With Boltzmann transport at a constant relaxation time (r2SCAN's bands fitted to HSE06's, with spin-orbit coupling), we obtain for TlInSe2 (space group R3m) (temperature: 300, bands: hse06, doping: 19) a Seebeck coefficient with 10¹⁹ holes per cm³ at 300 K from the bands alone of 282 μV/K, a conductivity mass with 10¹⁹ holes per cm³ at 300 K of 0.32 mₑ, a complexity factor with 10¹⁹ holes per cm³ at 300 K of 4.6, a peak power factor with holes at 300 K for 10 fs of 9.6 μW/(cm K²), a peak power factor with holes at 300 K for 10 fs along the best axis of 22.1 μW/(cm K²) and a ratio of the best axis's peak power factor with holes at 300 K to the worst axis's at that doping of 6.5. With Boltzmann transport at a constant relaxation time (r2SCAN's bands fitted to HSE06's, with spin-orbit coupling), we obtain for PtGeTe (space group Pca21) (temperature: 300, bands: hse06, doping: 19) a Seebeck coefficient with 10¹⁹ holes per cm³ at 300 K from the bands alone of 219 μV/K, a conductivity mass with 10¹⁹ holes per cm³ at 300 K of 0.23 mₑ, a complexity factor with 10¹⁹ holes per cm³ at 300 K of 3.5, a peak power factor with holes at 300 K for 10 fs of 28.4 μW/(cm K²), a peak power factor with holes at 300 K for 10 fs along the best axis of 35.6 μW/(cm K²) and a ratio of the best axis's peak power factor with holes at 300 K to the worst axis's at that doping of 1.3. Calculations on KCuCl4 (space group I4/mcm) (temperature: 300, bands: hse06, doping: 19) with Boltzmann transport at a constant relaxation time (r2SCAN's bands fitted to HSE06's, with spin-orbit coupling) yield a Seebeck coefficient with 10¹⁹ holes per cm³ at 300 K from the bands alone of 532 μV/K, a conductivity mass with 10¹⁹ holes per cm³ at 300 K of 4.81 mₑ, a complexity factor with 10¹⁹ holes per cm³ at 300 K of 1.5, a peak power factor with holes at 300 K for 10 fs of 11.6 μW/(cm K²), a peak power factor with holes at 300 K for 10 fs along the best axis of 12.3 μW/(cm K²) and a ratio of the best axis's peak power factor with holes at 300 K to the worst axis's at that doping of 1.1.